Relaxed structures from a DFT study of SiH3(NMe2) adsorbed on bare Ru(10-10)

They can include metastable forms and reference structures, such as a clean host or a free molecule. Learned potentials proposed many of the starting structures, and made any amorphous part.

A slab (C2H9NRu64Si), relaxed in r2SCAN+rVV10 with the first 32 atoms held:
77
Lattice="10.788 0 0 -5.394 8.5036 0 0 0 29" pbc="T T F"
Ru 0 1.063 5
Ru 2.697 1.063 5
Ru 5.394 1.063 5
Ru 8.091 1.063 5
Ru -2.697 5.315 5
Ru 0 5.315 5
Ru 2.697 5.315 5
Ru 5.394 5.315 5
Ru -1.349 3.189 5.779
Ru 1.349 3.189 5.779
Ru 4.045 3.189 5.779
Ru 6.743 3.189 5.779
Ru -4.045 7.441 5.779
Ru -1.349 7.441 5.779
Ru 1.349 7.441 5.779
Ru 4.045 7.441 5.779
Ru 1.349 1.063 7.336
Ru 4.045 1.063 7.336
Ru 6.743 1.063 7.336
Ru 9.44 1.063 7.336
Ru -1.349 5.315 7.336
Ru 1.349 5.315 7.336
Ru 4.045 5.315 7.336
Ru 6.743 5.315 7.336
Ru 0 3.189 8.114
Ru 2.697 3.189 8.114
Ru 5.394 3.189 8.114
Ru 8.091 3.189 8.114
Ru -2.697 7.441 8.114
Ru 0 7.441 8.114
Ru 2.697 7.441 8.114
Ru 5.394 7.441 8.114
Ru 0.002 1.062 9.703
Ru 2.694 1.066 9.703
Ru 5.387 1.063 9.701
Ru 8.087 1.058 9.703
Ru -2.697 5.316 9.711
Ru 0.004 5.319 9.708
Ru 2.693 5.325 9.695
Ru 5.405 5.317 9.684
Ru -1.346 3.181 10.469
Ru 1.339 3.188 10.465
Ru 4.046 3.189 10.487
Ru 6.751 3.185 10.451
Ru -4.045 7.438 10.47
Ru -1.361 7.444 10.469
Ru 1.339 7.44 10.464
Ru 4.059 7.428 10.461
Ru 9.434 1.039 12.008
Ru 1.339 1.052 12.015
Ru 4.042 1.058 12.023
Ru 6.725 1.087 11.999
Ru -1.343 5.317 12.012
Ru 1.335 5.302 12.012
Ru 4.067 5.31 11.994
Ru 6.762 5.31 11.996
Ru -0.01 3.179 12.68
Ru 2.69 3.21 12.726
Ru 5.395 3.206 12.731
Ru 8.103 3.176 12.677
Ru -2.679 7.444 12.692
Ru -0.001 7.436 12.711
Ru 2.651 7.479 12.762
Ru 5.423 7.484 12.787
H 4.05 2.296 13.622
H 1.391 7.777 13.935
Si 3.686 5.925 14.221
H 6.468 5.14 14.821
N 5.179 6.815 14.842
H 9.442 0.033 15.312
H 3.134 5.244 15.434
C 6.251 6.011 15.444
H -3.62 6.607 15.529
C 4.876 7.96 15.724
H 0.358 0.105 15.801
H 5.951 5.678 16.446
H 4.607 7.598 16.724

A slab (C2H9NRu64Si), relaxed in r2SCAN+rVV10 with the first 32 atoms held:
77
Lattice="10.788 0 0 -5.394 8.5036 0 0 0 29" pbc="T T F"
Ru 0 1.063 5
Ru 2.697 1.063 5
Ru 5.394 1.063 5
Ru 8.091 1.063 5
Ru -2.697 5.315 5
Ru 0 5.315 5
Ru 2.697 5.315 5
Ru 5.394 5.315 5
Ru -1.349 3.189 5.779
Ru 1.349 3.189 5.779
Ru 4.045 3.189 5.779
Ru 6.743 3.189 5.779
Ru -4.045 7.441 5.779
Ru -1.349 7.441 5.779
Ru 1.349 7.441 5.779
Ru 4.045 7.441 5.779
Ru 1.349 1.063 7.336
Ru 4.045 1.063 7.336
Ru 6.743 1.063 7.336
Ru 9.44 1.063 7.336
Ru -1.349 5.315 7.336
Ru 1.349 5.315 7.336
Ru 4.045 5.315 7.336
Ru 6.743 5.315 7.336
Ru 0 3.189 8.114
Ru 2.697 3.189 8.114
Ru 5.394 3.189 8.114
Ru 8.091 3.189 8.114
Ru -2.697 7.441 8.114
Ru 0 7.441 8.114
Ru 2.697 7.441 8.114
Ru 5.394 7.441 8.114
Ru 0.004 1.061 9.702
Ru 2.704 1.065 9.7
Ru 5.395 1.064 9.704
Ru 8.09 1.06 9.704
Ru -2.701 5.317 9.707
Ru 0.002 5.317 9.711
Ru 2.687 5.318 9.685
Ru 5.4 5.324 9.694
Ru -1.352 3.183 10.467
Ru 1.341 3.18 10.456
Ru 4.044 3.19 10.487
Ru 6.752 3.188 10.465
Ru -4.033 7.441 10.458
Ru -1.338 7.444 10.472
Ru 1.349 7.438 10.469
Ru 4.036 7.43 10.465
Ru 9.435 1.047 12.006
Ru 1.363 1.082 12.008
Ru 4.053 1.06 12.022
Ru 6.752 1.052 12.015
Ru -1.35 5.316 12.01
Ru 1.33 5.311 11.996
Ru 4.022 5.311 11.992
Ru 6.754 5.305 12.012
Ru -0.016 3.181 12.678
Ru 2.699 3.206 12.73
Ru 5.401 3.215 12.725
Ru 8.099 3.182 12.681
Ru -2.688 7.42 12.708
Ru -0.018 7.448 12.692
Ru 5.43 7.483 12.74
Ru 2.673 7.482 12.787
H 4.042 2.285 13.616
H -4.05 8.246 13.708
Si 4.439 5.921 14.217
H 1.667 5.122 14.818
N 2.94 6.807 14.839
H 9.439 0.045 15.304
H 4.967 5.224 15.433
C 1.88 5.991 15.445
H 0.959 6.577 15.541
C 3.235 7.953 15.724
H 7.741 0.08 15.818
H 2.192 5.651 16.441
H 3.525 7.59 16.718

A slab (C2H9NRu64Si), relaxed in r2SCAN+rVV10 with the first 32 atoms held:
77
Lattice="10.788 0 0 -5.394 8.5036 0 0 0 29" pbc="T T F"
Ru 0 1.063 5
Ru 2.697 1.063 5
Ru 5.394 1.063 5
Ru 8.091 1.063 5
Ru -2.697 5.315 5
Ru 0 5.315 5
Ru 2.697 5.315 5
Ru 5.394 5.315 5
Ru -1.349 3.189 5.779
Ru 1.349 3.189 5.779
Ru 4.045 3.189 5.779
Ru 6.743 3.189 5.779
Ru -4.045 7.441 5.779
Ru -1.349 7.441 5.779
Ru 1.349 7.441 5.779
Ru 4.045 7.441 5.779
Ru 1.349 1.063 7.336
Ru 4.045 1.063 7.336
Ru 6.743 1.063 7.336
Ru 9.44 1.063 7.336
Ru -1.349 5.315 7.336
Ru 1.349 5.315 7.336
Ru 4.045 5.315 7.336
Ru 6.743 5.315 7.336
Ru 0 3.189 8.114
Ru 2.697 3.189 8.114
Ru 5.394 3.189 8.114
Ru 8.091 3.189 8.114
Ru -2.697 7.441 8.114
Ru 0 7.441 8.114
Ru 2.697 7.441 8.114
Ru 5.394 7.441 8.114
Ru -0.008 1.05 9.689
Ru 2.703 1.049 9.69
Ru 5.389 1.063 9.713
Ru 8.092 1.057 9.712
Ru -2.698 5.322 9.707
Ru -0.008 5.316 9.706
Ru 2.693 5.322 9.701
Ru 5.399 5.322 9.707
Ru -4.05 7.451 10.446
Ru -1.351 3.188 10.466
Ru 1.347 3.193 10.466
Ru 4.045 3.193 10.464
Ru 6.741 3.193 10.469
Ru -1.34 7.445 10.481
Ru 1.335 7.44 10.47
Ru 4.038 7.439 10.47
Ru 1.35 1.091 11.968
Ru 4.071 1.072 12.01
Ru 6.75 1.059 12.015
Ru 9.428 1.067 12.011
Ru -1.316 5.3 12.024
Ru 1.352 5.315 12.015
Ru 4.03 5.295 12.007
Ru 6.715 5.334 12.009
Ru -0.01 3.19 12.689
Ru 2.704 3.192 12.691
Ru 5.392 3.188 12.681
Ru 8.088 3.179 12.681
Ru 0.033 7.441 12.7
Ru 2.702 7.442 12.719
Ru -2.654 7.432 12.819
Ru 5.342 7.414 12.798
H -2.612 5.729 13.37
H 4.07 7.24 13.982
Si 1.331 0.249 14.162
H -2.389 7.838 14.411
N 1.288 0.927 15.716
H 9.983 1.1 15.655
H 3.371 0.956 15.982
H 0.044 2.608 16.055
C 0.047 1.518 16.195
H 2.574 2.515 16.258
C 2.475 1.428 16.387
H -0.081 1.308 17.261
H 2.422 1.213 17.458

A slab (C2H9NRu64Si), relaxed in r2SCAN+rVV10 with the first 32 atoms held:
77
Lattice="10.788 0 0 -5.394 8.5036 0 0 0 29" pbc="T T F"
Ru 0 1.063 5
Ru 2.697 1.063 5
Ru 5.394 1.063 5
Ru 8.091 1.063 5
Ru -2.697 5.315 5
Ru 0 5.315 5
Ru 2.697 5.315 5
Ru 5.394 5.315 5
Ru -1.349 3.189 5.779
Ru 1.349 3.189 5.779
Ru 4.045 3.189 5.779
Ru 6.743 3.189 5.779
Ru -4.045 7.441 5.779
Ru -1.349 7.441 5.779
Ru 1.349 7.441 5.779
Ru 4.045 7.441 5.779
Ru 1.349 1.063 7.336
Ru 4.045 1.063 7.336
Ru 6.743 1.063 7.336
Ru 9.44 1.063 7.336
Ru -1.349 5.315 7.336
Ru 1.349 5.315 7.336
Ru 4.045 5.315 7.336
Ru 6.743 5.315 7.336
Ru 0 3.189 8.114
Ru 2.697 3.189 8.114
Ru 5.394 3.189 8.114
Ru 8.091 3.189 8.114
Ru -2.697 7.441 8.114
Ru 0 7.441 8.114
Ru 2.697 7.441 8.114
Ru 5.394 7.441 8.114
Ru 0.004 1.056 9.705
Ru 2.698 1.063 9.701
Ru 5.393 1.063 9.701
Ru 8.088 1.056 9.705
Ru -2.698 5.319 9.713
Ru 0.002 5.319 9.714
Ru 2.689 5.324 9.691
Ru 5.402 5.324 9.691
Ru -1.348 7.446 10.446
Ru 4.045 7.431 10.442
Ru -1.348 3.18 10.476
Ru 1.336 3.187 10.457
Ru 4.046 3.182 10.48
Ru 6.756 3.187 10.457
Ru -4.032 7.441 10.473
Ru 1.335 7.441 10.473
Ru 4.046 1.044 12.02
Ru 9.44 1.031 12.01
Ru 1.361 1.083 12.006
Ru 6.731 1.083 12.007
Ru -1.348 5.327 12.013
Ru 1.333 5.304 12.006
Ru 4.046 5.299 11.964
Ru 6.758 5.304 12.006
Ru -0.01 3.179 12.678
Ru 2.703 3.208 12.716
Ru 5.388 3.208 12.716
Ru 8.101 3.179 12.678
Ru -2.702 7.44 12.722
Ru 0.005 7.44 12.722
Ru 2.668 7.483 12.791
Ru 5.423 7.483 12.791
H 4.047 2.355 13.656
H -4.07 7.574 13.971
H 1.372 7.58 13.97
Si 4.047 6.155 14.165
N 4.049 5.47 15.713
H 1.956 5.359 15.803
H 6.144 5.401 15.812
H 2.79 3.836 16.174
H 5.338 3.863 16.186
C 2.831 4.928 16.293
C 5.275 4.955 16.3
H 2.783 5.163 17.361
H 5.315 5.194 17.367

A slab (C2H9NRu64Si), relaxed in r2SCAN+rVV10 with the first 32 atoms held:
77
Lattice="10.788 0 0 -5.394 8.5036 0 0 0 29" pbc="T T F"
Ru 0 1.063 5
Ru 2.697 1.063 5
Ru 5.394 1.063 5
Ru 8.091 1.063 5
Ru -2.697 5.315 5
Ru 0 5.315 5
Ru 2.697 5.315 5
Ru 5.394 5.315 5
Ru -1.349 3.189 5.779
Ru 1.349 3.189 5.779
Ru 4.045 3.189 5.779
Ru 6.743 3.189 5.779
Ru -4.045 7.441 5.779
Ru -1.349 7.441 5.779
Ru 1.349 7.441 5.779
Ru 4.045 7.441 5.779
Ru 1.349 1.063 7.336
Ru 4.045 1.063 7.336
Ru 6.743 1.063 7.336
Ru 9.44 1.063 7.336
Ru -1.349 5.315 7.336
Ru 1.349 5.315 7.336
Ru 4.045 5.315 7.336
Ru 6.743 5.315 7.336
Ru 0 3.189 8.114
Ru 2.697 3.189 8.114
Ru 5.394 3.189 8.114
Ru 8.091 3.189 8.114
Ru -2.697 7.441 8.114
Ru 0 7.441 8.114
Ru 2.697 7.441 8.114
Ru 5.394 7.441 8.114
Ru 0.002 1.066 9.702
Ru 2.695 1.064 9.704
Ru 5.394 1.064 9.702
Ru 8.089 1.065 9.706
Ru -2.702 5.316 9.679
Ru 0 5.309 9.698
Ru 2.701 5.312 9.678
Ru 5.394 5.316 9.709
Ru -1.367 3.194 10.471
Ru 1.367 3.193 10.472
Ru 4.056 3.183 10.466
Ru 6.732 3.188 10.462
Ru -4.056 7.448 10.465
Ru -1.356 7.438 10.479
Ru 1.363 7.435 10.463
Ru 4.048 7.447 10.471
Ru 1.343 1.061 12.013
Ru 4.054 1.066 12.016
Ru 6.738 1.053 12.011
Ru 9.44 1.062 12.014
Ru -1.415 5.31 11.993
Ru 1.42 5.321 11.993
Ru 4.05 5.309 12.009
Ru 6.737 5.316 12.006
Ru 2.714 3.191 12.722
Ru 5.4 3.187 12.683
Ru 8.07 3.188 12.721
Ru -2.707 7.436 12.718
Ru -0.009 7.421 12.737
Ru 5.387 7.436 12.682
Ru 2.713 7.462 12.695
Ru 0 3.224 12.772
H -1.335 2.339 13.648
H 1.338 2.329 13.644
H -1.338 8.359 13.615
Si 0.017 5.328 13.996
N 0.027 5.368 15.693
H 0.121 7.461 15.773
H -0.051 3.284 15.893
C 0.083 6.606 16.45
C -0.01 4.175 16.519
H 0.974 6.628 17.087
H -0.801 6.71 17.09
H 0.883 4.116 17.152
H -0.892 4.184 17.171

A slab (C2H9NRu64Si), relaxed in r2SCAN+rVV10 with the first 32 atoms held:
77
Lattice="10.788 0 0 -5.394 8.5036 0 0 0 29" pbc="T T F"
Ru 0 1.063 5
Ru 2.697 1.063 5
Ru 5.394 1.063 5
Ru 8.091 1.063 5
Ru -2.697 5.315 5
Ru 0 5.315 5
Ru 2.697 5.315 5
Ru 5.394 5.315 5
Ru -1.349 3.189 5.779
Ru 1.349 3.189 5.779
Ru 4.045 3.189 5.779
Ru 6.743 3.189 5.779
Ru -4.045 7.441 5.779
Ru -1.349 7.441 5.779
Ru 1.349 7.441 5.779
Ru 4.045 7.441 5.779
Ru 1.349 1.063 7.336
Ru 4.045 1.063 7.336
Ru 6.743 1.063 7.336
Ru 9.44 1.063 7.336
Ru -1.349 5.315 7.336
Ru 1.349 5.315 7.336
Ru 4.045 5.315 7.336
Ru 6.743 5.315 7.336
Ru 0 3.189 8.114
Ru 2.697 3.189 8.114
Ru 5.394 3.189 8.114
Ru 8.091 3.189 8.114
Ru -2.697 7.441 8.114
Ru 0 7.441 8.114
Ru 2.697 7.441 8.114
Ru 5.394 7.441 8.114
Ru 0 1.061 9.696
Ru 2.699 1.068 9.692
Ru 5.394 1.059 9.705
Ru 8.09 1.064 9.694
Ru -2.696 5.311 9.714
Ru 0.001 5.316 9.704
Ru 2.7 5.313 9.711
Ru 5.391 5.322 9.707
Ru -1.356 3.187 10.471
Ru 1.349 3.192 10.478
Ru 4.059 3.191 10.461
Ru 6.734 3.192 10.465
Ru -4.034 7.44 10.466
Ru -1.348 7.437 10.484
Ru 1.348 7.431 10.482
Ru 4.029 7.443 10.469
Ru 1.399 1.064 11.979
Ru 4.048 1.072 12.011
Ru 6.729 1.069 11.992
Ru 9.394 1.071 11.976
Ru -1.338 5.3 12.019
Ru 1.337 5.312 12.029
Ru 4.06 5.317 12.015
Ru 6.739 5.308 12.014
Ru 0.011 3.122 12.744
Ru 2.712 3.183 12.715
Ru 5.384 3.206 12.685
Ru 8.066 3.205 12.709
Ru -2.672 7.426 12.686
Ru -0.017 7.437 12.685
Ru 2.679 7.43 12.715
Ru 5.423 7.506 12.746
H 1.35 4.08 13.616
Si -0.085 0.942 14.205
H 5.666 6.897 14.233
H 2.247 8.326 14.409
H 7.985 2.53 14.687
H 0.982 1.222 15.215
N 9.263 0.924 15.294
H 3.524 7.367 15.331
C 2.987 8.313 15.309
C 8.646 2.182 15.559
H -1.4 2.964 15.722
H 2.288 8.358 16.151
H 7.961 2.133 16.41

A slab (C2H9NRu64Si), relaxed in r2SCAN+rVV10 with the first 32 atoms held:
77
Lattice="10.788 0 0 -5.394 8.5036 0 0 0 29" pbc="T T F"
Ru 0 1.063 5
Ru 2.697 1.063 5
Ru 5.394 1.063 5
Ru 8.091 1.063 5
Ru -2.697 5.315 5
Ru 0 5.315 5
Ru 2.697 5.315 5
Ru 5.394 5.315 5
Ru -1.349 3.189 5.779
Ru 1.349 3.189 5.779
Ru 4.045 3.189 5.779
Ru 6.743 3.189 5.779
Ru -4.045 7.441 5.779
Ru -1.349 7.441 5.779
Ru 1.349 7.441 5.779
Ru 4.045 7.441 5.779
Ru 1.349 1.063 7.336
Ru 4.045 1.063 7.336
Ru 6.743 1.063 7.336
Ru 9.44 1.063 7.336
Ru -1.349 5.315 7.336
Ru 1.349 5.315 7.336
Ru 4.045 5.315 7.336
Ru 6.743 5.315 7.336
Ru 0 3.189 8.114
Ru 2.697 3.189 8.114
Ru 5.394 3.189 8.114
Ru 8.091 3.189 8.114
Ru -2.697 7.441 8.114
Ru 0 7.441 8.114
Ru 2.697 7.441 8.114
Ru 5.394 7.441 8.114
Ru 5.394 1.046 9.705
Ru -0.002 1.062 9.706
Ru 2.693 1.064 9.703
Ru 8.092 1.058 9.707
Ru -2.7 5.316 9.704
Ru 0 5.332 9.706
Ru 2.696 5.323 9.709
Ru 5.392 5.314 9.707
Ru -1.373 7.44 10.436
Ru -1.349 3.191 10.466
Ru 1.347 3.195 10.468
Ru 4.046 3.184 10.467
Ru 6.739 3.181 10.468
Ru -4.053 7.439 10.469
Ru 1.358 7.44 10.457
Ru 4.043 7.441 10.479
Ru 6.747 1.045 12.018
Ru 1.352 1.064 12.011
Ru 4.048 1.052 12.01
Ru 9.45 1.061 12.012
Ru -1.346 5.318 12.006
Ru 1.358 5.328 12.021
Ru 4.055 5.315 12.012
Ru 6.75 5.311 12.014
Ru -0.001 3.194 12.673
Ru 2.697 3.197 12.673
Ru 5.393 3.179 12.673
Ru 8.091 3.189 12.671
Ru 5.434 7.433 12.683
Ru -2.701 7.455 12.718
Ru 0.004 7.444 12.802
Ru 2.724 7.447 12.779
H -1.28 7.194 13.933
Si 1.029 7.136 14.915
N 2.833 7.468 14.94
H 7.935 1.049 15.12
H 3.421 5.448 15.112
H 9.62 0.523 15.246
H 4.739 6.621 15.282
C 8.59 0.273 15.516
H 0.94 5.779 15.53
C 3.686 6.422 15.523
H 0.527 8.117 15.927
H 8.493 0.237 16.608
H 3.572 6.405 16.614

A slab (C2H9NRu64Si), relaxed in r2SCAN+rVV10 with the first 32 atoms held:
77
Lattice="10.788 0 0 -5.394 8.5036 0 0 0 29" pbc="T T F"
Ru 0 1.063 5
Ru 2.697 1.063 5
Ru 5.394 1.063 5
Ru 8.091 1.063 5
Ru -2.697 5.315 5
Ru 0 5.315 5
Ru 2.697 5.315 5
Ru 5.394 5.315 5
Ru -1.349 3.189 5.779
Ru 1.349 3.189 5.779
Ru 4.045 3.189 5.779
Ru 6.743 3.189 5.779
Ru -4.045 7.441 5.779
Ru -1.349 7.441 5.779
Ru 1.349 7.441 5.779
Ru 4.045 7.441 5.779
Ru 1.349 1.063 7.336
Ru 4.045 1.063 7.336
Ru 6.743 1.063 7.336
Ru 9.44 1.063 7.336
Ru -1.349 5.315 7.336
Ru 1.349 5.315 7.336
Ru 4.045 5.315 7.336
Ru 6.743 5.315 7.336
Ru 0 3.189 8.114
Ru 2.697 3.189 8.114
Ru 5.394 3.189 8.114
Ru 8.091 3.189 8.114
Ru -2.697 7.441 8.114
Ru 0 7.441 8.114
Ru 2.697 7.441 8.114
Ru 5.394 7.441 8.114
Ru 0.002 1.066 9.702
Ru 2.695 1.064 9.704
Ru 5.395 1.064 9.702
Ru 8.089 1.065 9.706
Ru -2.702 5.316 9.68
Ru 0 5.309 9.698
Ru 2.701 5.313 9.677
Ru 5.394 5.316 9.709
Ru -1.367 3.194 10.471
Ru 1.367 3.193 10.472
Ru 4.056 3.183 10.466
Ru 6.733 3.188 10.462
Ru -4.056 7.448 10.466
Ru -1.356 7.438 10.479
Ru 1.363 7.435 10.463
Ru 4.048 7.447 10.471
Ru 1.343 1.061 12.013
Ru 4.054 1.067 12.016
Ru 6.738 1.053 12.011
Ru 9.44 1.062 12.014
Ru -1.414 5.31 11.994
Ru 1.421 5.321 11.992
Ru 4.051 5.309 12.009
Ru 6.738 5.316 12.006
Ru 2.714 3.19 12.722
Ru 5.401 3.187 12.684
Ru 8.07 3.188 12.721
Ru -2.707 7.436 12.718
Ru -0.009 7.421 12.737
Ru 5.387 7.437 12.682
Ru 2.714 7.462 12.695
Ru 0 3.224 12.772
H 1.337 2.331 13.645
H -1.337 8.357 13.616
H -1.334 2.342 13.65
Si 0.023 5.329 13.996
N 0.043 5.369 15.693
H 0.109 7.463 15.772
H 0.002 3.284 15.892
C 0.086 6.607 16.45
C 0.027 4.175 16.519
H 0.98 6.642 17.083
H -0.796 6.699 17.093
H 0.921 4.131 17.152
H -0.855 4.168 17.171

A slab (C2H9NRu64Si), relaxed in rev-vdW-DF2 with the first 32 atoms held:
77
Lattice="10.8452 0 0 -5.4226 8.5487 0 0 0 29.1537" pbc="T T F"
Ru 0 1.069 5.027
Ru 2.711 1.069 5.027
Ru 5.423 1.069 5.027
Ru 8.134 1.069 5.027
Ru -2.711 5.343 5.027
Ru 0 5.343 5.027
Ru 2.711 5.343 5.027
Ru 5.423 5.343 5.027
Ru -1.356 3.206 5.81
Ru 1.356 3.206 5.81
Ru 4.066 3.206 5.81
Ru 6.779 3.206 5.81
Ru -4.066 7.48 5.81
Ru -1.356 7.48 5.81
Ru 1.356 7.48 5.81
Ru 4.066 7.48 5.81
Ru 1.356 1.069 7.375
Ru 4.066 1.069 7.375
Ru 6.779 1.069 7.375
Ru 9.49 1.069 7.375
Ru -1.356 5.343 7.375
Ru 1.356 5.343 7.375
Ru 4.066 5.343 7.375
Ru 6.779 5.343 7.375
Ru 0 3.206 8.157
Ru 2.711 3.206 8.157
Ru 5.423 3.206 8.157
Ru 8.134 3.206 8.157
Ru -2.711 7.48 8.157
Ru 0 7.48 8.157
Ru 2.711 7.48 8.157
Ru 5.423 7.48 8.157
Ru 0.002 1.07 9.749
Ru 5.423 1.071 9.749
Ru -2.715 5.344 9.729
Ru 0 5.338 9.746
Ru 2.714 5.341 9.727
Ru 2.71 1.07 9.751
Ru 8.133 1.07 9.753
Ru 5.423 5.344 9.755
Ru -1.372 3.209 10.522
Ru 1.372 3.209 10.523
Ru 4.076 3.201 10.517
Ru 6.769 3.205 10.513
Ru -4.075 7.487 10.517
Ru -1.363 7.479 10.528
Ru 1.369 7.476 10.514
Ru 4.068 7.486 10.521
Ru 1.35 1.065 12.073
Ru 4.076 1.073 12.075
Ru 6.773 1.059 12.071
Ru 9.491 1.065 12.074
Ru -1.423 5.339 12.052
Ru 1.427 5.349 12.051
Ru 4.072 5.338 12.069
Ru 6.772 5.344 12.066
Ru 5.429 3.205 12.75
Ru 5.417 7.475 12.749
Ru -0.001 3.243 12.834
Ru 2.73 3.209 12.786
Ru 8.111 3.206 12.785
Ru -2.724 7.475 12.783
Ru -0.006 7.458 12.8
Ru 2.727 7.501 12.761
H -1.345 2.338 13.706
H 1.348 2.329 13.703
H -1.342 8.41 13.677
Si 0.018 5.356 14.071
N 0.028 5.387 15.779
H 0.089 7.491 15.862
H -0.019 3.291 15.957
C 0.067 6.627 16.541
C 0.007 4.184 16.597
H 0.907 4.13 17.236
H -0.823 6.716 17.19
H 0.967 6.663 17.182
H -0.883 4.173 17.252

A slab (C2H9NRu64Si), relaxed in vdW-DF2 with the first 32 atoms held:
77
Lattice="11.1785 0 0 -5.5893 8.8114 0 0 0 30.0498" pbc="T T F"
Ru 0 1.101 5.181
Ru 2.795 1.101 5.181
Ru 5.589 1.101 5.181
Ru 8.384 1.101 5.181
Ru -2.795 5.507 5.181
Ru 0 5.507 5.181
Ru 2.795 5.507 5.181
Ru 5.589 5.507 5.181
Ru -1.398 3.304 5.988
Ru 1.398 3.304 5.988
Ru 4.191 3.304 5.988
Ru 6.987 3.304 5.988
Ru -4.191 7.71 5.988
Ru -1.398 7.71 5.988
Ru 1.398 7.71 5.988
Ru 4.191 7.71 5.988
Ru 1.398 1.101 7.602
Ru 4.191 1.101 7.602
Ru 6.987 1.101 7.602
Ru 9.782 1.101 7.602
Ru -1.398 5.507 7.602
Ru 1.398 5.507 7.602
Ru 4.191 5.507 7.602
Ru 6.987 5.507 7.602
Ru 0 3.304 8.408
Ru 2.795 3.304 8.408
Ru 5.589 3.304 8.408
Ru 8.384 3.304 8.408
Ru -2.795 7.71 8.408
Ru 0 7.71 8.408
Ru 2.795 7.71 8.408
Ru 5.589 7.71 8.408
Ru 0.002 1.11 10.049
Ru 5.589 1.101 10.048
Ru -2.8 5.507 10.026
Ru 2.8 5.503 10.024
Ru 2.794 1.104 10.052
Ru 8.382 1.105 10.054
Ru 0 5.501 10.051
Ru 5.589 5.51 10.058
Ru -1.416 3.312 10.849
Ru 4.205 3.297 10.835
Ru 6.975 3.303 10.832
Ru -4.202 7.713 10.832
Ru 1.412 7.703 10.836
Ru 4.193 7.713 10.84
Ru 1.416 3.312 10.851
Ru -1.406 7.706 10.852
Ru 1.375 1.094 12.434
Ru 6.981 1.094 12.448
Ru 9.798 1.096 12.437
Ru -1.481 5.504 12.44
Ru 1.487 5.517 12.437
Ru 4.188 5.494 12.448
Ru 6.99 5.502 12.445
Ru 4.202 1.115 12.45
Ru 5.597 3.311 13.144
Ru 2.821 7.747 13.149
Ru 5.586 7.702 13.132
Ru 2.805 3.274 13.194
Ru 8.369 3.274 13.19
Ru -2.822 7.721 13.175
Ru -0.01 7.688 13.195
Ru 0.001 3.367 13.267
H -1.389 8.567 14.099
H -1.371 2.804 14.315
H 1.37 2.82 14.326
Si 0.027 5.557 14.477
N 0.046 5.601 16.198
H 0.133 7.718 16.287
H -0.034 3.501 16.457
C 0.108 6.863 16.963
C 0.018 4.404 17.061
H 1.008 6.886 17.588
H -0.768 6.96 17.614
H -0.854 4.434 17.725
H 0.921 4.36 17.682
